Simulation summary

- Ag2Si2U (space group I4/mmm): PBEsol ΔE_f -0.08 eV atom⁻¹
- magnesium metastannate (space group Cmcm): r2SCAN mass per unit volume 5.865 g cm⁻³, mean NN distance 2.062 Å, length of lattice vector a 2.997 Å, lattice constant b 9.772 Å, c-axis lattice parameter 7.386 Å, average of the 6 shortest interatomic distances from the Sn site 2.075 Å
- Co5Zr (space group F-43m): PBEsol+SOC calculated E_gap 0.00 eV
- Ca2LuRuO6 (space group C2/m): HSE06 volume per atom 12.6 Å3/atom